According to r²SCAN+U+rVV10, Al2VO5 (Cmcm, orthorhombic) (remark: the magnetic order is undecided) has a maximum local moment m_max of 0.78 Bohr magnetons, a saturation magnetic polarisation J_s of 0.15 T and an E(lowest non-FM order) − E(FM) of 1 meV per magnetic atom. According to G0W0@r²SCAN, BaCa2Cl6 (P-31m, trigonal) has a calculated G0W0 band gap of 8.75 eV. At the r²SCAN+rVV10 level, AgBi24Sb7Se48 (Cm) shows a density of 6.95 g/cc, a decomposition energy ΔE_d (compound minus competing phases) of 38 meV atom⁻¹, a crystal binding energy relative to isolated atoms of 3.03 eV/atom and a DOS(E_F) of 0.18 per eV per atom. At the DFT (r2SCAN) level, dilute-limit Br incorporation in Nb4AlC2 (Cmcm, orthorhombic) shows an E_sol(Br_C) of 3.32 eV, a ΔH_sol(Br on C site) at saturation of 4.78 eV and a volume change per Br atom substituting for C of 15.6 Å^3. According to r²SCAN+rVV10, Hf3SiO8 (P-43m) has a mean atomic volume of 10 Å3/atom. According to DFT (r2SCAN), Sr3Ga4 (Immm, orthorhombic) has a bulk modulus B of 37 GPa. At the DFT (r2SCAN) level, Ti6Co7Ga16 (101) (I4/mmm, tetragonal) shows a surface energy of 1.6 J/m^2. According to DFT (r2SCAN), Ir2NbAl (101) (I4/mmm, tetragonal) has a work function of 4.9 eV. At the DFT (PBEsol) level, HfZr4N4 (I4/m) shows a shear modulus of 123 GPa and a Young modulus of 313 GPa. At the DFT (r2SCAN) level, C12A7 electride (Ca6Al7O16) (remark: with most of the surface rearranged) shows an elongation of the crystal's equilibrium form of 1, an equilibrium crystal shape (ECS) flatness of 1, an area-weighted mean surface energy from the Wulff construction of 1.131 J/m^2, a nanoparticle formation energy (size 5 nm) of -3.144 eV/atom and a particle sphericity from the Wulff construction of 0.97. At the r²SCAN+U level, CaCoSi4O10 (P4/ncc, tetragonal) shows a bulk modulus B of 106 GPa. At the r²SCAN+rVV10 level, CaCdSe2 (P-4m2, tetragonal) shows a smallest splitting between the lowest and next conduction bands near the conduction band minimum of 1.40 eV, a m*_e along the lightest axis of 0.21 m_0, an electron effective mass in the heaviest direction of 0.26 m_0, an energy of the lowest opposite-spin conduction state above the conduction band minimum of 0.00 eV, a CB to CB+1 separation ΔE at the CBM k-point of 1.45 eV and a closest approach in energy of the top valence band to the next lower band around the VBM of 0.00 eV. At the DFT (r2SCAN) level, Hf3Nb2Ga3 (P6_3/mcm, hexagonal) shows a shear modulus of 92 GPa and a Young modulus of 228 GPa. At the DFT (r2SCAN) level, D022 titanium trialuminide (112) (remark: on (112), next to Ti) shows a H2 dissociation barrier relative to the adsorbed molecule at the r2SCAN level of 0.26 eV, a transition-state (TS) energy for H2 splitting at the r2SCAN level of -0.30 eV and a dissociative chemisorption energy of H2 with fragments on neighbouring sites at the r²SCAN level of -1.08 eV. According to DFT (r2SCAN), SbO(PO4) (C2/c) has a (∂E_g/∂T)_V at T ≈ 300 K (fixed cell, r²SCAN phonons) of -0.869 meV/K. According to r²SCAN+rVV10, LaBi5O9 (Cm, monoclinic) has a density of 8.89 g/cc, a decomposition energy ΔE_d (compound minus competing phases) of 73 meV atom⁻¹ and a crystal binding energy relative to isolated atoms of 4.54 eV/atom.